DFT results

Compound  Symmetry  Method  Result
Sc6As3Se2S  C2/m  r²SCAN  ratio of absorption cross-section to particle volume for a small sphere suspended in water at wavelengths of 400 to 700 nm 12 μm²/μm³; ratio of absorption cross-section to particle volume for a small sphere suspended in water at wavelengths of 700 to 1350 nm 18 μm²/μm³
ZrAgSi  P-6m2  r²SCAN  density of states at the Fermi level 0.54 per eV per atom
AlAu₄Mg₂Sn  R3̄m  r²SCAN  unscreened free-electron (Drude) plasma energy 6.62 eV; lowest of the three principal unscreened plasma energies 6.54 eV; lowest plasmon excitation energy 11.96 eV; −ε′/ε″ (633 nm) 1.2; solar absorptance at zero transmittance 21 %; T_vis of a 10 nm film 17 %
Mg4Ir2AlSi  P-6m2  r²SCAN  ΔEf -0.6 eV atom⁻¹
Ga₃HfRh₄  P4/mmm  r²SCAN  average imaginary part of the interband relative permittivity (800–2500 nm) 21
Ti3Se  I-4  r²SCAN  elastic stiffness C16 -1.2 GPa
AlBa₂NaP₃  C2/m  r2SCAN+rVV10  ΔEf -1.1 eV atom⁻¹
CoHf₂Zr  Cmcm  r²SCAN  average net Bader charge per Hf atom 0.59 e; average net Bader charge per Zr atom 0.84 e; average net Bader charge per Co atom -2.01 e